InGaAl2BSb5 (Cm) by hybrid DFT (HSE06) → average electron effective mass 0.12 mₑ
La2Y3LuO9 (P3m1) by DFT (PBEsol) → direction-averaged hole mass mh (harmonic mean) 7.125 mₑ
LiAgSr2Te2F2 (P-4m2) by DFT (PBEsol) → average electron effective mass 0.23 mₑ
Mg2CdZnS4 (P3m1), biaxial ε∥ = +1.2%, (0001) plane by DSH → theoretical minimum direct band gap 3.736 eV
2H-silver aluminum oxide, biaxial ε∥ = +1.2%, (11-20) plane by DFT (LDA) → E(ε) − E(0) 4.305 meV atom⁻¹, mean biaxial stress (tension positive) 5.264 GPa
Cd4HgSTe4 (R3m) by Stillinger-Weber (force field) (remark: without LO-TO splitting) → highest Γ-point phonon frequency 331 1/cm
Na2TlAsO4 (I-42m) by DSH → theoretical band gap 5.72 eV
TiMnCoSn (F-43m) by hybrid DFT (HSE06) → theoretical band gap 0.98 eV
TaNbCo4Al2 (P4/mmm) by DFT (PBEsol) → a-axis lattice constant 4.165 Å, lattice constant c 5.887 Å, mass per unit volume 9.164 g cm⁻³, average nearest-neighbor distance ⟨dNN⟩ 2.549 Å
ErLi2Au3 (P4/mmm) by DFT (LDA) (remark: not the ground state; doubtful) → DOS near EF (about ±0.2 eV) 2.843 states/eV per atom
Rh3Ni5 (Cmmm) by PBEsol+DMFT → largest local d moment surviving at long times in the paramagnet 0.288 μB, maximum equal-time d-shell moment 1.280 μB, quasiparticle mass enhancement 1/Z 1.711
YSc3Sb3Te (Amm2) by vdW-DF-cx → DOS near EF (about ±0.4 eV) 0.363 states/eV per atom
O1-NiO2 (P-3m1), started as P-3m1 by hybrid DFT (HSE06) → theoretical band gap 2.29 eV
LaPtAuPb2 (P4/nmm) by PET-MAD-S 1.6 (machine-learned potential) → E_f -0.54 eV atom⁻¹
CuNb13O33 (C2/m), +3% biaxial strain in the (100) plane by CAM-B3LYP (remark: doubtful: the k-mesh, or the interpolation on it, may be too coarse) → theoretical band gap 5.96 eV
VMoWReSe8 (Pmm2) by rVV10 → theoretical band gap 0.00 eV